Calculated properties

According to HSE06, a neutral O vacancy (next to 1 Ru and 1 Ta) in barium tantalum ruthenium oxide (Ba$_{2}$TaRuO$_{6}$) (P4/mmm, tetragonal) (vs. pure elements, 30 atoms/cell) (remark: doubtful: it includes the strain energy of another functional's geometry) has an E$_{form}$ of 4.4 eV. At the GAM level, a neutral B vacancy in Al3BP2As2 (R3m) (32-atom cell, from the pure elements) (remark: doubtful: it includes the strain energy of another functional's geometry) shows an E$_{form}$ of 0.4 eV. According to r2SCAN, a neutral O vacancy (site 1 of 4) in lutetium scandium tantalum oxide (LuScTa$_{2}$O$_{8}$) (C2, monoclinic) (vs. pure elements, 24 atoms/cell) has an E$_{form}$ of 6.3 eV. According to PET-OMAD-S (machine-learned potential), a neutral Hf interstitial in Tl2PbHfSe4 (C2/c) (32-atom cell, from the pure elements) has an E$_{form}$ of 1.6 eV. According to PET-OMat-S (machine-learned potential), a neutral Se-on-As antisite in a sheet of MnAsSe4 (36-atom cell, from the pure elements) has an E$_{form}$ of 0.6 eV. According to r2SCAN, the neutral P self-interstitial in Ba$_{2}$Pd$_{6}$SiP (R$\bar{3}$m, rhombohedral) (vs. pure elements, 30 atoms/cell) has an E$_{form}$ of 0.4 eV. According to PBEsol, a neutral Li antisite on the Zr site (site 2 of 2) in LiZr$_{3}$ intermetallic (I4/mmm, tetragonal) (supercell of 32 atoms, under zirconium-rich conditions) has an E$_{form}$ of 0.2 eV. According to r²SCAN+SOC, a neutral Se antisite on the Ga site in zirconium gallium selenide (ZrGaSe) (P4/nmm, tetragonal) (vs. pure elements, 24 atoms/cell) (remark: doubtful: it includes the strain energy of another functional's geometry) has an E$_{form}$ of -1.4 eV. According to HSE06+D3(BJ), a neutral Se vacancy (site 2 of 4) in tantalum niobium tungsten selenide (TaNb$_{2}$WSe$_{8}$) (Imm2, orthorhombic) (vs. pure elements, 24 atoms/cell) (remark: doubtful: it includes the strain energy of another functional's geometry) has an E$_{form}$ of 2.7 eV. At the rVV10 level, a neutral Se interstitial in WMoSe3Te (Pmm2) (24-atom cell, from the pure elements) (remark: doubtful: the cells may differ in a second way, such as a distortion that only some of them made, so their differences needn't come from the stated change) shows an E$_{form}$ of 2.8 eV. At the LDA level, a neutral Mg vacancy (next to 12 Mg, 1 Ni and 1 Sr) in SrMg11Ni (C2/m) (52-atom cell, from the pure elements) (remark: doubtful: it includes the strain energy of another functional's geometry) shows an E$_{form}$ of 1.0 eV. At the WC level, a neutral Zr vacancy (site 3 of 3) in yttrium zirconium nitride (YZr$_{5}$N$_{6}$) (C2/m, monoclinic) (vs. pure elements, 36 atoms/cell) (remark: doubtful: it includes the strain energy of another functional's geometry) shows an E$_{form}$ of 3.9 eV. According to HSE06, a neutral Pd vacancy in Ti$_{6}$PdIn intermetallic (Pm$\bar{3}$, cubic) (vs. pure elements, 32 atoms/cell) (remark: doubtful: it includes the strain energy of another functional's geometry) has an E$_{form}$ of 4.8 eV. According to SevenNet-0 (machine-learned potential), a neutral Li antisite on the Nb site in ferroelectric lithium niobate (vs. pure elements, 40 atoms/cell) has an E$_{form}$ of 10.9 eV. At the r2SCAN level, a neutral Rh vacancy (site 3 of 4) in Mn$_{2}$Rh$_{9}$Cu intermetallic (P4/mmm, tetragonal) (vs. pure elements, 48 atoms/cell) shows an E$_{form}$ of 1.7 eV. According to r²SCAN+rVV10, a neutral Ni vacancy (site 5 of 5) in MnNi14As (P4/mmm) (32-atom cell, from the pure elements) (remark: doubtful: it includes the strain energy of another functional's geometry) has an E$_{form}$ of 1.4 eV.